NaCaPaS4 (Imma) by r²SCAN+rVV10 → ΔEf -1.90 eV per atom
BaIn3Zn (I-4m2) by r²SCAN → real part of the dielectric function at 633 nm -1.4, imaginary part of the dielectric constant at a wavelength of 633 nm 23
elpasolite F6KRb2Y (Fm-3m) by r²SCAN → electron occupation of the 2p subshell per fluorine atom 5.7, normalized first moment of the occupied F 2p projected density of states about the VBM -0.58 eV
TiTaPt2 (P4/mmm) by r²SCAN → D(EF) with spin-orbit interaction 0.55 per eV per atom, spin-orbit-corrected cohesive energy E_coh 6.44 eV per atom
Rb2PdF6 (Fm-3m) by r²SCAN → calculated direct band gap 2.82 eV
PSSe2Th4 (P2/m) by r²SCAN+rVV10 → D(EF) with spin-orbit interaction 0.57 per eV per atom
BaF3O2 (P-1) by HSE06 → calculated Eg 2.68 eV
β-silver metavanadate (Cm) by HSE06 → calculated Eg 2.85 eV
Ga2PdRu (P4/mmm) by r²SCAN → electron occupation of the 4d subshell per ruthenium atom 7.5, DOS-weighted average of E − EF over occupied Ru 4d states -2.64 eV, electron occupation of the 4d subshell per palladium atom 9.3, DOS-weighted average of E − EF over occupied Pd 4d states -4.22 eV, electron occupation of the 4s subshell per gallium atom 1.0, DOS-weighted average of E − EF over occupied Ga 4s states -8.07 eV
F6MnPt (R-3) by r²SCAN+U → unsigned on-site spin magnetic moment (Mn, w/ SOC) 4.20 Bohr magnetons
Au4CuMn (C2/m) by r²SCAN → bulk modulus 141 GPa
Li2ZrN2 (lithium zirconium nitride) (P-3m1) by HSE06 → calculated direct band gap 3.54 eV, bandgap calculated with spin–orbit coupling (SOC) 2.76 eV